DFT results

Nb<sub>4</sub>O<sub>5</sub> (P4<sub>2</sub>/nmc, no. 137), Sn<sub>Nb</sub> defect, 1-in-16 replacement; r²SCAN; lattice parameter a 6.669 Å; cell length c 4.856 Å; mean dopant-site bond length (CN = 5) 2.191 Å; relative change in volume per atom 1.161 %
Cs2YbCl4 (I4/mmm), neutral Cl vacancy (next to 1 Yb), 35-atom cell; r²SCAN (remark: 4f levels left out; 4f moments left out); total spin moment per cell 1 μ_B; maximum site-projected spin moment 0.099 μ_B
YTaN<sub>2</sub>O (010) (Pmc2<sub>1</sub>, no. 26), thickness t = 18.4 Å; vdW-DF3-opt2; valence band maximum below the vacuum level 5.34 eV
CaPdBi (110) (F-43m, no. 216), thickness t = 4.7 Å; r²SCAN; E<sub>vac</sub> − E<sub>F</sub> 3.28 eV
Ca<sub>5</sub>RhPd<sub>4</sub> (110) (P4/mmm, no. 123), thickness t = 5.0 Å; PBEsol; surface energy 0.81 J/m²
ZrNi<sub>5</sub>B<sub>2</sub> (100) (Immm, no. 71), thickness t = 8.4 Å; vdW-DF3-opt2; E<sub>vac</sub> − E<sub>F</sub> 4.73 eV
ordered K<sub>1.5</sub>Na<sub>1.5</sub>Bi (11-20) (P3m1, no. 156), thickness t = 11.3 Å; r²SCAN; surface energy 0.30 J/m²
Cd<sub>2</sub>Zn<sub>2</sub>SSe<sub>3</sub> (P3m1, no. 156), Bi<sub>Se</sub> defect (next to 4 Zn), 1-in-12 replacement; HSE06 (remark: doubtful: a missing or small moment may come from starting with too little spin, or none); total spin moment per cell 0.000 μ_B; maximum site-projected spin moment 0.000 μ_B